## tetragonal As₂BeCa (No. 139)
r²SCAN results
solar absorption efficiency of a flat surface: 50 %
−ε′/ε″ (633 nm): 0.00
spectral reflectance at 633 nm: 46 %
visible light transmission (VLT) at 10 nm film thickness: 70 %
ΔR between polarizations at 633 nm: 25 points
⟨ε2^inter⟩ (λ = 800–2500 nm): 5.6